Simulation summary

| compound | space group | system | theory | result |
|---|---|---|---|---|
| Hf2CN4 | P-3m1 | Sn-on-Hf substitution (Sn_Hf), 1 in 8 | r2SCAN meta-GGA | a-axis lattice constant 3.513 Å; c-axis length 8.105 Å; mean dopant–neighbour distance over the 4 closest atoms 2.084 Å; change in cell volume per atom 0.697 % |
| orthorhombic copper germanium selenide | Imm2 | P-on-Cu substitution (P_Cu), 1 in 10 | r2SCAN meta-GGA | a-axis lattice constant 4.030 Å; b-axis lattice constant 11.72 Å; c-axis length 5.586 Å; mean dopant–neighbour distance over the 4 closest atoms 2.515 Å; change in cell volume per atom 1.774 % |
| NiBiO4 | I4_1md | - | r2SCAN meta-GGA | a-axis lattice constant 6.733 Å; c-axis length 6.156 Å; mass density 7.895 g/cm3; nearest-neighbor distance averaged over all atoms 1.929 Å; minimum nearest-neighbour distance 1.893 Å |
| trirutile MgBi2O6 | - | Au-on-Mg substitution (Au_Mg), 1 in 4 | r2SCAN meta-GGA | a-axis lattice constant 4.869 Å; c-axis length 9.936 Å; mean dopant–neighbour distance over the 6 closest atoms 2.124 Å; change in cell volume per atom 2.884 % |
| Mo4S3Se2Te3 | Pm | Br-on-Se substitution (Br_Se) (site 2 of 2), 1 in 4 | r²SCAN+rVV10 | a-axis lattice constant 5.789 Å; b-axis lattice constant 3.344 Å; c-axis length 13.50 Å; mean dopant–neighbour distance over the 3 closest atoms 2.623 Å; change in cell volume per atom 0.354 % |
| Cu2Si | P-62m | - | r2SCAN meta-GGA | a-axis lattice constant 6.901 Å; c-axis length 2.625 Å; mass density 7.140 g/cm3; nearest-neighbor distance averaged over all atoms 2.472 Å; minimum nearest-neighbour distance 2.432 Å |
| SrPtPd2As | C2/m | La-on-Sr substitution (La_Sr), 1 in 6 | r2SCAN meta-GGA | a-axis lattice constant 8.400 Å; b-axis lattice constant 8.398 Å; c-axis length 5.552 Å; mean dopant–neighbour distance over the 16 closest atoms 3.324 Å; change in cell volume per atom -0.018 % |
| Sr4RuFe3O12 | P4/mmm | - | r2SCAN meta-GGA | a-axis lattice constant 5.490 Å; c-axis length 7.747 Å |